[harmonic transition-state theory on rev-vdW-DF2] the reaction SiH2Cl2* → SiHCl2* + H* on Si-terminated Mo3Si(110) precovered with 17.0 O per nm², 1.35 nm² cell (remark: this method missed its lab check on clean surfaces' barriers; the surface itself rearranges; the layer rearranges into a lower form than its reference; it may split as it lands; the layer has a lower arrangement that the search missed; the barrier may be too high, as the path starts above the reactants' lowest state; counts from the reactant's rearranged layer; the top may be too high, as its layer is in a higher form than the reactant's; the search may have missed a lower arrangement of the layer; may include a further rebuilding of the surface): decadic logarithm of the forward rate coefficient in s⁻¹ at 200 °C = -54.4, decadic logarithm of the forward rate coefficient in s⁻¹ at 300 °C = -42.9, decadic logarithm of the forward rate coefficient in s⁻¹ at 400 °C = -34.8
[harmonic transition-state theory on optB88-vdW//rev-vdW-DF2] elementary step CH3CH2OH* → CH3CHOH* + H* on Ru(0001) precovered with 1.9 cyclopentadienyl groups per nm², 1.59 nm² surface supercell (remark: the same calculation in rev-vdW-DF2 missed its lab check on clean surfaces' barriers): decadic logarithm of the forward rate coefficient in s⁻¹ at 200 °C = 5.1, decadic logarithm of the forward rate coefficient in s⁻¹ at 300 °C = 6.4, decadic logarithm of the forward rate coefficient in s⁻¹ at 400 °C = 7.3, log10 of the backward rate constant in site⁻¹ s⁻¹ at 300 °C and unit coverages = 5.6
[harmonic transition-state theory on optB88-vdW//rev-vdW-DF2] reaction Rh(cod)(Cp)* → Rh(Cp)* + cod* on Rh(100), cod: 1,5-cyclooctadiene (remark: the same calculation in rev-vdW-DF2 missed its lab check on barriers; a much lower path may exist; DFT didn't follow the whole path): decadic logarithm of the forward rate coefficient in s⁻¹ at 200 °C = -7.2, decadic logarithm of the forward rate coefficient in s⁻¹ at 300 °C = -3.5, decadic logarithm of the forward rate coefficient in s⁻¹ at 400 °C = -1.0, log10 of the backward rate constant in site⁻¹ s⁻¹ at 300 °C and unit coverages = -19.5, log10 of the reaction probability per gas-surface collision at 300 °C = -3.9
[harmonic transition-state theory on optB88-vdW//rev-vdW-DF2] AlH(CH3)Cl* → AlH(CH3)* + Cl* on θ-CuAl2(101) (Al/Cu-terminated) (remark: the same calculation in rev-vdW-DF2 missed its lab check on barriers): decadic logarithm of the forward rate coefficient in s⁻¹ at 200 °C = 11.6, decadic logarithm of the forward rate coefficient in s⁻¹ at 300 °C = 11.8, decadic logarithm of the forward rate coefficient in s⁻¹ at 400 °C = 12.0, log10 of the backward rate constant in site⁻¹ s⁻¹ at 300 °C and unit coverages = 11.7, log10 of the reaction probability per gas-surface collision at 300 °C = 0.0
[harmonic transition-state theory on optB88-vdW//rev-vdW-DF2] the reaction Co(CH2CHCH2)(CO)3* → Co(CH2CHCH2)(CO)2* + CO* on Co/Si-terminated CoSi(100) precovered with 5.1 CH3 per nm², 1.56 nm² cell (remark: the same calculation in rev-vdW-DF2 missed its lab check on clean surfaces' barriers; may be too fast, as any rise to the separated fragments isn't counted): decadic logarithm of the forward rate coefficient in s⁻¹ at 200 °C = 9.3, decadic logarithm of the forward rate coefficient in s⁻¹ at 300 °C = 10.0, decadic logarithm of the forward rate coefficient in s⁻¹ at 400 °C = 10.5, log10 of the probability of reaction per impinging gas molecule at 300 °C, provided the layer does not block it = 0.0
[harmonic transition-state theory on optB88-vdW//rev-vdW-DF2] the reaction Ru(CO)4* → Ru(CO)3* + CO* on Ru/Si-terminated CsCl-type RuSi(110) precovered with 3.1 N(CH3)2 per nm², 0.97 nm² cell (remark: the same calculation in rev-vdW-DF2 missed its lab check on clean surfaces' barriers; the surface itself rearranges; may be too fast, as any rise to the separated fragments isn't counted): decadic logarithm of the forward rate coefficient in s⁻¹ at 200 °C = 3.1, decadic logarithm of the forward rate coefficient in s⁻¹ at 300 °C = 4.7, decadic logarithm of the forward rate coefficient in s⁻¹ at 400 °C = 5.8, log10 of the probability of reaction per impinging gas molecule at 300 °C, provided the layer does not block it = 0.0
[harmonic transition-state theory on optB88-vdW//rev-vdW-DF2] Ru(CO)3* dissociation into Ru(CO)2* and CO* on the Al/Ru-terminated RuAl(110) surface (remark: the same calculation in rev-vdW-DF2 missed its lab check on barriers): decadic logarithm of the forward rate coefficient in s⁻¹ at 200 °C = 12.2, decadic logarithm of the forward rate coefficient in s⁻¹ at 300 °C = 12.3, decadic logarithm of the forward rate coefficient in s⁻¹ at 400 °C = 12.4, log10 of the backward rate constant in site⁻¹ s⁻¹ at 300 °C and unit coverages = 9.3
[harmonic transition-state theory on optB88-vdW//rev-vdW-DF2] the reaction CH3CH2CH3* → CH3CHCH3* + H* on Si/Ti-terminated Ti5Si3(0001) (remark: the same calculation in rev-vdW-DF2 missed its lab check on barriers; the program warned about an electronic state): decadic logarithm of the forward rate coefficient in s⁻¹ at 200 °C = 9.3, decadic logarithm of the forward rate coefficient in s⁻¹ at 300 °C = 9.8, decadic logarithm of the forward rate coefficient in s⁻¹ at 400 °C = 10.2, log10 of the backward rate constant in site⁻¹ s⁻¹ at 300 °C and unit coverages = -4.5, log10 of the reaction probability per gas-surface collision at 300 °C = -2.4
[harmonic transition-state theory on rev-vdW-DF2] elementary step CHNH* + * → HCN* + H* on Ni2Al3(10-11) with Al termination (remark: this method missed its lab check on barriers): decadic logarithm of the forward rate coefficient in s⁻¹ at 200 °C = -4.2, decadic logarithm of the forward rate coefficient in s⁻¹ at 300 °C = -1.1, decadic logarithm of the forward rate coefficient in s⁻¹ at 400 °C = 1.1, log10 of the backward rate constant in site⁻¹ s⁻¹ at 300 °C and unit coverages = -1.0
[harmonic transition-state theory on optB88-vdW//rev-vdW-DF2] elementary reaction TiBr4(ads) + SiCl3(ads) → TiBr3(ads) + SiBrCl3(ads) on the Si-terminated (210) surface of TiSi in the b < c < a setting (remark: the same calculation in rev-vdW-DF2 missed its lab check on barriers; only an estimate, as no saddle converged): log10 of the forward rate constant in s⁻¹ at 200 °C, per site at unit coverages = -2.2, log10 of the forward rate constant in s⁻¹ at 300 °C, per site at unit coverages = 0.6, log10 of the forward rate constant in s⁻¹ at 400 °C, per site at unit coverages = 2.5, log10 of the backward rate constant in site⁻¹ s⁻¹ at 300 °C and unit coverages = 13.1
[harmonic transition-state theory on optB88-vdW//rev-vdW-DF2] reaction Sc(acac)3* → Sc(CH3C(O)CHC(CH2)O)(acac)2* + H* on Al/Sc-terminated Al3Sc(111) precovered with 3.4 C2H5 per nm², 2.03 nm² cell, acac: acetylacetonate (remark: the same calculation in rev-vdW-DF2 missed its lab check on clean surfaces' barriers; the layer rearranges into a higher form than its reference, and a lower one may exist; may be too fast, as any rise to the separated fragments isn't counted): decadic logarithm of the forward rate coefficient in s⁻¹ at 200 °C = 3.9, decadic logarithm of the forward rate coefficient in s⁻¹ at 300 °C = 5.6, decadic logarithm of the forward rate coefficient in s⁻¹ at 400 °C = 6.9
[harmonic transition-state theory on rev-vdW-DF2] elementary step CHC* + O* → C2* + OH* on Ir(100) (remark: this method missed its lab check on barriers): log10 of the forward rate constant in s⁻¹ at 200 °C, per site at unit coverages = 1.5, log10 of the forward rate constant in s⁻¹ at 300 °C, per site at unit coverages = 3.5, log10 of the forward rate constant in s⁻¹ at 400 °C, per site at unit coverages = 4.9, log10 of the backward rate constant in site⁻¹ s⁻¹ at 300 °C and unit coverages = 9.8
[harmonic transition-state theory on optB88-vdW//rev-vdW-DF2] cleavage of AlH(CH3)2* into Al(CH3)2* and H* on Al/Cu-terminated η2-CuAl(001) (setting with b shortest and a longest) (remark: the same calculation in rev-vdW-DF2 missed its lab check on barriers): decadic logarithm of the forward rate coefficient in s⁻¹ at 200 °C = 5.9, decadic logarithm of the forward rate coefficient in s⁻¹ at 300 °C = 7.2, decadic logarithm of the forward rate coefficient in s⁻¹ at 400 °C = 8.2, log10 of the backward rate constant in site⁻¹ s⁻¹ at 300 °C and unit coverages = 8.5, log10 of the reaction probability per gas-surface collision at 300 °C = 0.0
[harmonic transition-state theory on r2SCAN+rVV10//rev-vdW-DF2] reaction AlH(CH3)2* → AlH(CH3)* + CH3* on the Al/Co termination of CoAl(110) precovered by CH3 at 6.6 per nm², 0.91 nm² surface supercell (remark: the same calculation in rev-vdW-DF2 missed its lab check on clean surfaces' barriers; the layer rearranges into a higher form than its reference, and a lower one may exist; the saddle has no imaginary mode on a rigid slab; the energy of spin polarization is rev-vdW-DF2's; the slab's lower magnetic state isn't used): decadic logarithm of the forward rate coefficient in s⁻¹ at 200 °C = 0.1, decadic logarithm of the forward rate coefficient in s⁻¹ at 300 °C = 2.2, decadic logarithm of the forward rate coefficient in s⁻¹ at 400 °C = 3.7, log10 of the backward rate constant in site⁻¹ s⁻¹ at 300 °C and unit coverages = 5.2
[harmonic transition-state theory on r2SCAN+rVV10//rev-vdW-DF2] SiHCl3* → SiCl3* + H* on the Ni-terminated (100) surface of δ-Ni2Si (b < a < c setting) with 5.7 CO/nm² preadsorbed, 1.05 nm² surface supercell (remark: the same calculation in rev-vdW-DF2 missed its lab check on clean surfaces' barriers; the layer rearranges into a higher form than its reference, and a lower one may exist; it may split as it lands; may be too fast, as any rise to the separated fragments isn't counted): decadic logarithm of the forward rate coefficient in s⁻¹ at 200 °C = 11.6, decadic logarithm of the forward rate coefficient in s⁻¹ at 300 °C = 11.9, decadic logarithm of the forward rate coefficient in s⁻¹ at 400 °C = 12.2
[harmonic transition-state theory on optB88-vdW//rev-vdW-DF2] *SiCl3CH3 → *SiCl2CH3 + *Cl over Co(0001) (remark: the same calculation in rev-vdW-DF2 missed its lab check on barriers; further bonds break past the saddle): decadic logarithm of the forward rate coefficient in s⁻¹ at 200 °C = 6.0, decadic logarithm of the forward rate coefficient in s⁻¹ at 300 °C = 7.1, decadic logarithm of the forward rate coefficient in s⁻¹ at 400 °C = 7.9, log10 of the backward rate constant in site⁻¹ s⁻¹ at 300 °C and unit coverages = -4.9, log10 of the reaction probability per gas-surface collision at 300 °C = -4.1
[harmonic transition-state theory on r2SCAN+rVV10//rev-vdW-DF2] the reaction ScI2* → ScI* + I* on Sc/Si-terminated ScSi(010) (axes c < a < b) (remark: the same calculation in rev-vdW-DF2 missed its lab check on barriers): decadic logarithm of the forward rate coefficient in s⁻¹ at 200 °C = 1.6, decadic logarithm of the forward rate coefficient in s⁻¹ at 300 °C = 3.5, decadic logarithm of the forward rate coefficient in s⁻¹ at 400 °C = 4.8, log10 of the backward rate constant in site⁻¹ s⁻¹ at 300 °C and unit coverages = 9.0
[harmonic transition-state theory on r2SCAN+rVV10//rev-vdW-DF2] the reaction Al(C2H5)3Cl* + ZrCpCl2* → Zr(C2H5)CpCl2* + Al(C2H5)2Cl* on Al-terminated D023-ZrAl3(110) (remark: the same calculation in rev-vdW-DF2 missed its lab check on barriers; further bonds break past the saddle): log10 of the forward rate constant in s⁻¹ at 200 °C, per site at unit coverages = -3.7, log10 of the forward rate constant in s⁻¹ at 300 °C, per site at unit coverages = -1.1, log10 of the forward rate constant in s⁻¹ at 400 °C, per site at unit coverages = 0.8
[harmonic transition-state theory on optB88-vdW//rev-vdW-DF2] the reaction CH3CH2OH* → CH2CH2OH* + H* on Pt(111) (remark: the same calculation in rev-vdW-DF2 missed its lab check on barriers): decadic logarithm of the forward rate coefficient in s⁻¹ at 200 °C = 3.7, decadic logarithm of the forward rate coefficient in s⁻¹ at 300 °C = 5.1, decadic logarithm of the forward rate coefficient in s⁻¹ at 400 °C = 6.1, log10 of the backward rate constant in site⁻¹ s⁻¹ at 300 °C and unit coverages = 5.3, log10 of the reaction probability per gas-surface collision at 300 °C = -5.1
[harmonic transition-state theory on r2SCAN+rVV10//rev-vdW-DF2] reaction Ni(dmap)2* → Ni(CH3N(CH3)CH2C(CH3)O)(dmap)* + H* on Al/Ni-terminated NiAl(110) precovered with 12.2 Al per nm², 1.64 nm² cell, dmap: 1-dimethylamino-2-propoxide (remark: the same calculation in rev-vdW-DF2 missed its lab check on clean surfaces' barriers; only an estimate, as no saddle converged; may be too fast, as any rise to the separated fragments isn't counted; further bonds break past the saddle): decadic logarithm of the forward rate coefficient in s⁻¹ at 200 °C = -1.1, decadic logarithm of the forward rate coefficient in s⁻¹ at 300 °C = 1.6, decadic logarithm of the forward rate coefficient in s⁻¹ at 400 °C = 3.5, log10 of the reaction probability per gas-surface collision at 300 °C = 0.0
[harmonic transition-state theory on rev-vdW-DF2] the reaction Al(C2H5)3* → Al(C2H5)2* + C2H5* on Al-terminated γ-TiAl(110) precovered with 8.8 Cl per nm², 1.37 nm² cell (remark: this method missed its lab check on clean surfaces' barriers; the surface itself rearranges; the layer rearranges into a lower form than its reference; an adsorbed state may be short-lived; counts from the reactant's rearranged layer; the top may be too high, as its layer is in a higher form than the reactant's; the search may have missed a lower arrangement of the layer; may include a further rebuilding of the surface; the layer is metastable; may be too fast, as any rise to the separated fragments isn't counted): decadic logarithm of the forward rate coefficient in s⁻¹ at 200 °C = 6.7, decadic logarithm of the forward rate coefficient in s⁻¹ at 300 °C = 7.5, decadic logarithm of the forward rate coefficient in s⁻¹ at 400 °C = 8.1
[harmonic transition-state theory on RPBE//rev-vdW-DF2] reaction SiH2Cl2* → SiH2Cl* + Cl* on Si-terminated NbSi2(10-12) precovered with 7.8 CH3O per nm², 1.53 nm² surface supercell (remark: the surface itself rearranges; an adsorbed state may be short-lived; it may split as it lands; the layer rearranges into a higher form than its reference, and a lower one may exist; only an estimate, as no saddle converged; further bonds break past the saddle; the reactant is unbound in this method, so this means little): decadic logarithm of the forward rate coefficient in s⁻¹ at 200 °C = -18.4, decadic logarithm of the forward rate coefficient in s⁻¹ at 300 °C = -13.4, decadic logarithm of the forward rate coefficient in s⁻¹ at 400 °C = -9.8
[harmonic transition-state theory on RPBE//rev-vdW-DF2] Mo(CO)2* dissociation into Mo(CO)* and CO* on C-precovered Mo(110) (11.6 C/nm²), 1.12 nm² surface supercell (remark: the surface itself rearranges; the layer rearranges into a lower form than its reference; the layer has a lower arrangement that the search missed; counts from the reactant's rearranged layer; the search may have missed a lower arrangement of the layer; may include a further rebuilding of the surface): decadic logarithm of the forward rate coefficient in s⁻¹ at 200 °C = -0.8, decadic logarithm of the forward rate coefficient in s⁻¹ at 300 °C = 1.6, decadic logarithm of the forward rate coefficient in s⁻¹ at 400 °C = 3.3, log10 of the backward rate constant in site⁻¹ s⁻¹ at 300 °C and unit coverages = 3.0
[harmonic transition-state theory on r2SCAN+rVV10//rev-vdW-DF2] *SiH4 + *Br → *SiH3 + *HBr on tetragonal MoSi2(112), Si-terminated, with 6.5 Br/nm² preadsorbed, 1.24 nm² surface supercell (remark: the same calculation in rev-vdW-DF2 missed its lab check on clean surfaces' barriers; the surface itself rearranges; the layer has a lower arrangement that the search missed; the layer rearranges into a higher form than its reference, and a lower one may exist): log10 of the forward rate constant in s⁻¹ at 200 °C, per site at unit coverages = -10.5, log10 of the forward rate constant in s⁻¹ at 300 °C, per site at unit coverages = -6.5, log10 of the forward rate constant in s⁻¹ at 400 °C, per site at unit coverages = -3.7
[harmonic transition-state theory on rev-vdW-DF2] *CH3CHCH3 → *CH3CHCH2 + *H on the N/Ti-terminated TiN(100) facet (remark: this method missed its lab check on barriers): decadic logarithm of the forward rate coefficient in s⁻¹ at 200 °C = 1.7, decadic logarithm of the forward rate coefficient in s⁻¹ at 300 °C = 3.7, decadic logarithm of the forward rate coefficient in s⁻¹ at 400 °C = 5.2, log10 of the backward rate constant in site⁻¹ s⁻¹ at 300 °C and unit coverages = 8.4
[harmonic transition-state theory on rev-vdW-DF2] the reaction Mo(N(CH3)2)4(NH)* + H* → Mo(N(CH3)2)3(NH)* + HN(CH3)2* on Mo/N-terminated β-Mo2N(001) (remark: this method missed its lab check on barriers): log10 of the forward rate constant in s⁻¹ at 200 °C, per site at unit coverages = -0.5, log10 of the forward rate constant in s⁻¹ at 300 °C, per site at unit coverages = 2.0, log10 of the forward rate constant in s⁻¹ at 400 °C, per site at unit coverages = 3.7, log10 of the backward rate constant in site⁻¹ s⁻¹ at 300 °C and unit coverages = -5.9
[harmonic transition-state theory on optB88-vdW//rev-vdW-DF2] cyclo[C(CH3)(SiI)CHCHCHCH]* → cyclo[C(CH3)(Si)CHCHCHCH]* + I* step on ZrSi2(021) (Si termination, axes c < a < b) (remark: the same calculation in rev-vdW-DF2 missed its lab check on barriers): decadic logarithm of the forward rate coefficient in s⁻¹ at 200 °C = 12.4, decadic logarithm of the forward rate coefficient in s⁻¹ at 300 °C = 12.8, decadic logarithm of the forward rate coefficient in s⁻¹ at 400 °C = 13.1, log10 of the backward rate constant in site⁻¹ s⁻¹ at 300 °C and unit coverages = 2.4
[harmonic transition-state theory on r2SCAN+rVV10//rev-vdW-DF2] dissociation of adsorbed SiH2Cl2 into adsorbed SiH2Cl and Cl on the Ta-covered, Si-terminated TaSi2(10-12) surface (17.7 Ta nm⁻²), 1.53 nm² surface supercell (remark: the same calculation in rev-vdW-DF2 missed its lab check on clean surfaces' barriers; the surface itself rearranges; an adsorbed state may be short-lived; it may split as it lands; the layer has a lower arrangement that the search missed; further bonds break past the saddle): decadic logarithm of the forward rate coefficient in s⁻¹ at 200 °C = 12.4, decadic logarithm of the forward rate coefficient in s⁻¹ at 300 °C = 12.5, decadic logarithm of the forward rate coefficient in s⁻¹ at 400 °C = 12.5
[harmonic transition-state theory on rev-vdW-DF2] the reaction SiClI2* → SiClI* + I* on Si-terminated HfSi(210) (axes b < c < a) (remark: this method missed its lab check on barriers): decadic logarithm of the forward rate coefficient in s⁻¹ at 200 °C = 11.9, decadic logarithm of the forward rate coefficient in s⁻¹ at 300 °C = 12.0, decadic logarithm of the forward rate coefficient in s⁻¹ at 400 °C = 12.1, log10 of the backward rate constant in site⁻¹ s⁻¹ at 300 °C and unit coverages = 9.4
[harmonic transition-state theory on r2SCAN+rVV10//rev-vdW-DF2] surface reaction Si3H8* → SiH3SiH2* + SiH3* over Si-terminated tetragonal WSi2(112) pre-covered by 6.4 Br atoms per square nanometre, 1.24 nm² surface supercell (remark: the same calculation in rev-vdW-DF2 missed its lab check on clean surfaces' barriers; the surface itself rearranges; the layer has a lower arrangement that the search missed; the layer rearranges into a higher form than its reference, and a lower one may exist; DFT didn't follow the whole path): decadic logarithm of the forward rate coefficient in s⁻¹ at 200 °C = -7.4, decadic logarithm of the forward rate coefficient in s⁻¹ at 300 °C = -4.3, decadic logarithm of the forward rate coefficient in s⁻¹ at 400 °C = -2.1
[harmonic transition-state theory on r2SCAN+rVV10//rev-vdW-DF2] *C2H5 → *C2H4 + *H on the Hf/N-terminated HfN(100) facet (remark: the same calculation in rev-vdW-DF2 missed its lab check on barriers): decadic logarithm of the forward rate coefficient in s⁻¹ at 200 °C = 1.3, decadic logarithm of the forward rate coefficient in s⁻¹ at 300 °C = 3.4, decadic logarithm of the forward rate coefficient in s⁻¹ at 400 °C = 4.9, log10 of the backward rate constant in site⁻¹ s⁻¹ at 300 °C and unit coverages = 3.0
[harmonic transition-state theory on r2SCAN+rVV10//rev-vdW-DF2] dissociation of adsorbed AlCl3 into adsorbed AlCl2 and Cl on the F-covered, Al-terminated Al3Ta(110) surface (15.1 F nm⁻²), 1.4 nm² surface supercell (remark: the same calculation in rev-vdW-DF2 missed its lab check on clean surfaces' barriers; the surface itself rearranges; the layer rearranges into a lower form than its reference; it may split as it lands; counts from the reactant's rearranged layer; the search may have missed a lower arrangement of the layer; may include a further rebuilding of the surface; may be too fast, as any rise to the separated fragments isn't counted): decadic logarithm of the forward rate coefficient in s⁻¹ at 200 °C = 10.7, decadic logarithm of the forward rate coefficient in s⁻¹ at 300 °C = 11.0, decadic logarithm of the forward rate coefficient in s⁻¹ at 400 °C = 11.3